A neutral Br-on-Cl antisite in a sheet of Ti2N2ClBr (24-atom cell) was studied in DFT-PBE, where its height between the outermost atoms equals 5.544 Å, its mean outward shift of the defect site's first shell of neighbours equals 0.008 Å and its largest shift of a host atom equals 0.030 Å.

Within PBE+D3(BJ), a 2D sheet of rhombohedral H6 Na2 O6 Sn1 (R-3) (thickness 1 layer) is found to have a height between the outermost atoms of 3.765 Å and a lattice constant a of 5.928 Å.

Within DFT-PBEsol, a neutral Te vacancy (site 5 of 6) in a sheet of Bi2 In1 Sb1 Te6 (20-atom host supercell) is found to have a height between the outermost atoms of 7.379 Å, a mean outward shift of the defect site's first shell of neighbours of -0.058 Å and a largest shift of a host atom of 0.156 Å.

A neutral Ge antisite on the P site (site 3 of 3) in a sheet of GeP (germanium monophosphide) (36-atom host supercell) was studied in DFT-PBE, where its height between the outermost atoms equals 4.998 Å, its mean outward shift of the defect site's first shell of neighbours equals -0.052 Å and its largest shift of a host atom equals 0.125 Å.

A neutral W-on-Mo antisite in a sheet of WMoS4 (36-atom cell) was studied in DFT-PBE, where its height between the outermost atoms equals 3.137 Å, its mean outward shift of the defect site's first shell of neighbours equals 0.000 Å and its largest shift of a host atom equals 0.005 Å.

A neutral Mo vacancy (next to 3 S and 3 Te) in a sheet of Mo4 S3 Se1 Te4 (36-atom host supercell) was studied in DFT-PBEsol, where its height between the outermost atoms equals 3.569 Å, its mean outward shift of the defect site's first shell of neighbours equals -0.002 Å and its largest shift of a host atom equals 0.092 Å.

A neutral S antisite on the W site in a sheet of WS2 (tungsten(IV) sulfide) (36-atom host supercell) was studied in DFT (LDA), where its height between the outermost atoms equals 3.142 Å, its mean outward shift of the defect site's first shell of neighbours equals 0.043 Å and its largest shift of a host atom equals 0.093 Å.

Within DFT-PBE, a Bi-on-Nb substitution in a sheet of NbSe2 (niobium(IV) selenide) (Bi doping level: 25%) is found to have a height between the outermost atoms of 3.466 Å, a mean distance from the doped site to its 6 nearest neighbours of 2.873 Å and a change in area per atom of 9.042 %.

A (111) film of Cd (about 13 Å thick, with Sn for the outermost Cd) was studied in DFT-PBEsol (remark: doubtful), where its height between the outermost atoms equals 10.32 Å and its distance from a replaced site to the nearest atom of the rest of the film equals 3.203 Å.

Within DFT-PBE, a neutral Ge-on-Se antisite in a sheet of GeSb2SeTe3 (28-atom cell) is found to have a height between the outermost atoms of 10.77 Å, a mean outward shift of the defect site's first shell of neighbours of -0.088 Å and a largest shift of a host atom of 0.114 Å.

Within DFT-PBE, a Cl-on-C substitution in a sheet of C1 I1 Y1 (Cl doping level: 25%) is found to have a height between the outermost atoms of 7.223 Å, a mean distance from the doped site to its nearest neighbour of 1.980 Å and a change in area per atom of 5.494 %.

Within DFT (LDA), a Bi-on-Te substitution (6-fold site) in a sheet of Sb2Te3 (diantimony tritelluride) (-0.5% in-plane biaxial strain, 8.33% Bi doping) is found to have a height between the outermost atoms of 7.383 Å, a mean distance from the doped site to its 6 nearest neighbours of 3.097 Å and a change in area per atom of 0.000 %.